First-principles data

formula & symmetry & case & theory & remark & result \\
\hline
vertical heterostructure of one SnS$_2$ monolayer on one polar α-In$_2$Se$_3$-type Ga$_2$Se$_3$ monolayer & - & 1×1-on-1×1 interface, polar layer strained to the common lattice, its dipole oriented away from the SnS$_2$ adjoining its hexacoordinate side & optB86b-vdW & not checked against measurements & interlayer binding energy 20.68 meV/Å²; interlayer spacing between the facing atomic planes 3.030 Å \\
diamond cubic elemental silicon & - & Ge at a substitutional site adjacent to H at an interstitial site, q = 0, S = 1/2, approximately C_3v symmetry & DD-PBE0 on HSE06 geometries & this charge is never the stable one; probably depends on the cell's size & net spin on all the Ge atoms 0.14 electrons; net spin on all the H atoms 0.06 electrons; net spin on all the Si atoms 0.81 electrons \\
gas-phase DEA reaction CFClBr + e⁻ → CFCl + Br⁻ & - & - & ωB97M-V//ωB97X-D3(BJ) & not checked against measurements & thermochemical threshold energy at 0 K -1.50 eV \\
Al-terminated NiAl(100) slab with O substituted at one Al site 5.7 Å below the surface & - & oxygen relaxes away from the ideal site & rev-vdW-DF2 & this method missed its lab check on pure metals; the clean slab may be magnetic & substitution energy (O taken from gaseous H2O minus H2, Al returned to solid Al) 3.58 eV \\
product complex of the gas-phase protolysis CoCp(CO)2 + HCOOH → Co(HCOO)(CO)2 + CpH & - & spin-zero state & ωB97X-D3(BJ) & - & H-C distance (bond that the reaction forms) 1.10 Å; H-C Mayer bond order (bond that the reaction forms) 0.93 \\
amorphous InGaZnO4 (cooled at 270 K/ps) & - & In atom (neighbours O at 2.06, 2.09, 2.09, 2.18 and 2.51 Å; nearest metal Zn at 3.03 Å; 3.67 Å from the defect) at an O vacancy (charge +1; the missing O was bonded to 1 In and 2 Ga; nearest metals Ga at 1.5 Å, Ga at 1.7 Å, In at 2.4 Å, In at 3.4 Å and In at 3.7 Å) & HSE06 on r2SCAN geometries & a learned potential made the glass; this form is never the stable one in HSE06 & net s spin on the atom (in its PAW sphere) 0.001 electrons; net p spin on the atom (in its PAW sphere) 0.000 electrons; net d spin on the atom (in its PAW sphere) 0.000 electrons \\
monoclinic ZrO$_2$($\bar{1}$11), hydroxylated (4.5 bridging OH per nm²) & - & tricarbonyl(trimethylenemethane)ruthenium adsorbed on a full inhibitor layer of bis(dimethylamino)dimethylsilane (bound by SiMe2(NMe2)2 + H* → SiC4H12N* + C2H7N; 2.3 per nm²), simulation cell cross-section 1.33 nm² & ωB97M-V//r2SCAN+rVV10 & not checked against measurements; the reference layer relaxed to a lower form & molecular adsorption energy (negative if bound) -0.43 eV \\
bare Cu(111) surface & - & C atom (bonded to 2 H, C and S) of intact adsorbed EtSH, coverage 1.14 × 10¹⁴ cm⁻² & PBEsol ΔSCF on r2SCAN+rVV10 geometries & not checked against measurements & core-level C 1s binding-energy shift (relative to C bonded to 2 H, C and S in gaseous EtSH, after adding the adsorbate-free surface's work function) -1.29 eV \\
SiMe3(OEt) adsorbed on bare Cu2O(111) & - & coverage 0.81 per nm², intact & r2SCAN+rVV10 & - & net Bader charge on the adsorbate 0.04 e; vacuum level shift on adsorption -1.01 eV \\
a-SiO$_2$ with a surface OH coverage of 4.1 per nm² & - & reaction O-[C2H6ClSi]* + HfCl4 → O-HfCl3* + [C2H6ClSi]Cl at a full inhibitor layer of dichlorodimethylsilane (bound by SiMe2Cl2 + H* → SiC2H6Cl* + HCl; 2.8 per nm²), less one molecule per cell,, supercell area 1.45 nm², p$_{gas}$ = 10 Pa & transition-state theory on optB88-vdW//r2SCAN+rVV10 & not checked against measurements; one patch of a glass that a learned potential made; the slab has a lower form; with estimated vibrations & log10 of the rate constant of the reaction from the adsorbed state in s⁻¹ (250 °C) -7.5 \\
cubic magnesia & Fm$\bar{3}$m & Se atom occupying an O lattice site, charge q = 0, n$_{def}$ = 1×10²⁰ cm⁻³ & HSE06 (partly with r2SCAN force constants) + T-matrix and Boltzmann transport & the same calculation in r2SCAN missed its lab check & lattice thermal conductivity at 200 K 55.1 W/(m K); lattice thermal conductivity at 400 K 29.4 W/(m K); lattice thermal conductivity at 600 K 19.9 W/(m K) \\
gas-phase ligand exchange Ir(MeCp)(cod) + Al(CH3)3 → Ir(CH3)(cod) + Al(MeCp)(CH3)2 & - & cod: 1,5-cyclooctadiene & r2SCAN-D4//ωB97X-D3(BJ) & not checked against measurements; the saddle lies below the separated products; part of the path wasn't followed, so the barrier may be higher & activation enthalpy at 298 K (from separated reactants, singlet path) 16.8 kJ/mol \\
an isolated pair of neutral Al and Ru atoms & - & lowest electronic state found, spin-unrestricted & scalar-relativistic PBE0 & unlike r2SCAN's & net number of unpaired spins (2 Å apart) 3 \\
monoclinic (P21/c) HfO2 with La on 6.25% of the cation sites and compensating vacancies on 1.56% of the O sites & - & clamped to the polar phase's (001) plane at +1% biaxial strain, in its own lowest orientation, one quasi-random Hf30La2O63 cell & r2SCAN & not checked against measurements & shortest edge of the pseudocubic cell 5.107 Å; middle edge of the pseudocubic cell 5.259 Å; longest edge of the pseudocubic cell 5.334 Å \\
N out-diffusion at the Al-terminated θ-CuAl$_2$(001) surface & - & nitrogen overlayer of 9.6 atoms/nm² (7 per cell), most loosely bound atom migrating from its most stable interstitial site in the top 2.15 Å to its most stable adsorption site, others left adsorbed & r2SCAN+rVV10 + harmonic transition-state theory on rescaled rev-vdW-DF2 geometries and vibrations & not checked against measurements; the layer reconstructs the surface, and other reconstructions may be lower; a whole plane shifted sideways, so it may depend on the slab's size; metastable, as a structure with another adatom moved lies lower; a lower route may have been missed & log10 of the rate constant in s⁻¹ (200 °C) 1.6; log10 of the rate constant in s⁻¹ (300 °C) 3.7; log10 of the rate constant in s⁻¹ (400 °C) 5.1 \\
monoclinic hafnium dioxide & - & Y atom occupying a Hf lattice site, spin magnetic moments of 1 and 0 μB in charge states 0 and -1, respectively & DD-r2SCAN & the same atoms are lower as another defect; from an extrapolated curve; such values missed their lab check & relaxation energy (charge 0, from the geometry of charge -1) 1.21 eV; Huang Rhys factor (charge 0, from the geometry of charge -1) 40 \\
rutile SnO2 & P42/mnm & Al on Sn's site, charge 0, spin 1/2, about C2v symmetry, nucleus: Al with 6 O at 1.85 to 2.12 Å, part of the defect, 2.12 Å from the atom with the most spin & r2SCAN on HSE06 geometries & - & quadrupole coupling eQVzz/h of ²⁷Al -2.82 MHz; net spin on the atom (in its Voronoi cell) -0.009 electrons \\
amorphous Si$_3$N$_4$ with surface densities of 4.3 NH$_2$ and 4.3 NH per nm² & - & reaction [C2H3O2]* + Ru(C6H6)(chd) → [C2H3O2]Ru(C6H6)* + chd (Ru(C6H6)(chd) = (benzene)(1,3-cyclohexadiene)ruthenium) at a full inhibitor layer of acetic acid (bound by AcOH + NH2* → C2H3O2* + NH3; 4.3 per nm²), simulation cell cross-section 1.16 nm² & r2SCAN+rVV10 & not checked against measurements; from a constrained structure, not a true saddle; its edge-sharing tetrahedra may be unusually reactive; one patch of a glass that a learned potential made; the slab has a lower form; the true top may be higher & transition-state energy (relative to the separated reactants) 2.67 eV; activation barrier (from the adsorbed state) 3.48 eV \\
gaseous GaCl(OEt)⁺ & - & singlet, cation of: chloro(ethoxo)gallium & ωB97X-D3(BJ) & - & zero-point energy 1.957 eV \\
near-interfacial oxygen vacancy in the Al$_2$O$_3$/GaN(0001) system & - & 3.2 Å inside the a-Al$_2$O$_3$ layer, measured from interface 2 with the N-face (000$\bar{1}$) of GaN, site bonded to 3 Al atoms, with the Fermi level at the GaN VBM and the O$_2$ molecule as the chemical-potential reference & HISS & one site in one model; not checked against measurements & formation energy (charge +1) 3.22 eV; formation energy (charge 0) 6.92 eV \\
[GeF$_2$(OH)$_4$]²⁻ + HF ⇌ [GeF$_3$(OH)$_3$]²⁻ + H$_2$O in water & - & - & r2SCAN-D4/SMD//B3LYP-D4 with 12 explicit outer waters & not checked against measurements, and ωB97M-V/SMD's mean absolute error on binding constants is 1.8 log units & log10 of the equilibrium constant at 25 °C 5.9 \\
monoclinic Nb$_2$PdS$_6$ & C2/m & r²SCAN geometry, b < c < a setting & PBEsol & without dispersion, so weakly bound layers or chains may lie too far apart; it has a gap, or nearly one, in some functional, so may be no metal & mean Fermi velocity 4.91 ×10⁵ m/s \\
thermal ALD of IrAl on Al/Ir-terminated IrAl(110) from Ir(Me-amd)(CO)2, then Al(C2H5)3 & - & doses: 10 Pa for 2 s then 100 Pa for 10 s, with 5 s purges, Me-amd: N,N'-dimethylacetamidinate & a mean-field microkinetic model on RPBE//rev-vdW-DF2 (worse than guessing on published processes) & this model missed its lab check; growth from the precursor alone may be false; the precursor already loosens a ligand as it lands; the model has no sink for the precursor's carbon, so any that stays limits growth; no growth of IrAl, with solid C favoured; that may be false, as this functional puts deposition too far uphill; not yet steady & net Al growth per cycle (100 °C) 0.00 atoms/nm²; net Ir growth per cycle (100 °C) 0.012 atoms/nm² \\
CCCC/Rh(111) & - & - & rev-vdW-DF2 & this method missed its lab check & formation energy (against CH4(g) and H2(g)) 6.87 eV \\
thermal ALD of Mo on Mo(321) from Mo(N(CH3)2)4, then O3, then H2 & - & doses: 10 Pa for 2 s then 100 Pa for 10 s then 100 Pa for 10 s, with 5 s purges & a mean-field microkinetic model on rev-vdW-DF2 (worse than guessing on published processes) & this model missed its lab check; every site acts as a step edge in the model; the model has no sink for the precursor's carbon, so any that stays limits growth; saturation is unsure, as dense layers rebuild the surface; no growth of Mo, with solid MoO2 favoured; that may be false, as this functional puts deposition too far uphill & net Mo growth per cycle (100 °C) 0.00 atoms/nm²; net Mo growth per cycle (200 °C) 0.00 atoms/nm²; net Mo growth per cycle (300 °C) 0.031 atoms/nm² \\
a CuInP2S6-type monolayer of CuInP2Se6 in its polar form & - & the polar form is taken with its dipole pointing up, in an applied vertical field D/ε0, positive upward, atoms held fixed, steps are vacuum above minus below, without the applied field's own drop & r2SCAN+rVV10 & not checked against measurements & electrostatic potential step at 2 V/nm 1472.0 mV \\
CH$_3$⁻ + CH$_3$ channel of DEA to gaseous C$_2$H$_6$ & - & parent molecule: ethane & CCSD(T)//ωB97X-D3(BJ) & not checked against measurements & thermochemical threshold energy at 0 K 3.72 eV \\
YCuSi & P63/mmc & r2SCAN structure & r2SCAN + Boltzmann transport with a constant mean free path & this method missed its lab check; the mean Hall coefficient's sign depends on the scattering that is assumed & ordinary weak-field Hall coefficient at 295 K (negative if electron-like) (field along a) -6.64 ×10⁻¹⁰ m³/C; ordinary weak-field Hall coefficient at 295 K (negative if electron-like) (field along c) -5.61 ×10⁻¹⁰ m³/C; ordinary weak-field Hall coefficient at 295 K (negative if electron-like) (averaged over directions) -6.30 ×10⁻¹⁰ m³/C \\
beta-gallia & C2/m & interstitial O, charge +1, spin 1/2, about C1 symmetry, nucleus: Ga with 4 O at 1.83 to 1.88 Å, 2.84 Å from the atom with the most spin & DD-PBE0 on HSE06 geometries & - & quadrupole coupling eQVzz/h of ⁶⁹Ga 19.2 MHz; net spin on the atom (in its Voronoi cell) -0.001 electrons \\
clean TiN(100) surface & - & reaction toluidine → C7H8N* + H* (by C-H scission, with the H going to the surface's N; toluidine = p-toluidine), simulation cell cross-section 1.16 nm² & rev-vdW-DF2//r2SCAN+rVV10 & not checked against measurements & reaction energy (from the separated reactants to the adsorbed products) -0.19 eV \\
triclinic hafnium zirconate & P$\bar{1}$ & Cu atom occupying a Zr lattice site, ordered alloy & HSE06 & less sure for a partly filled d or f shell; a charge may not be stable; the carriers may be the host's own; the host's gap may be too narrow; this method missed its lab check & transition level above valence band (+3/+2) 0.62 eV; transition level below conduction band (+3/+2) 4.83 eV \\
reaction Ru(acac)3* → Ru(CH3C(O)CC(CH3)O)(acac)2* + H* on Al-terminated RuAl(100) & - & acac: acetylacetonate & harmonic transition-state theory on RPBE//rev-vdW-DF2 & a much lower path may exist & log10 of the forward rate constant in s⁻¹ (200 °C) -18.7; log10 of the forward rate constant in s⁻¹ (300 °C) -13.5; log10 of the forward rate constant in s⁻¹ (400 °C) -9.9; log10 of the reaction probability per collision from the gas (300 °C) -27.9 \\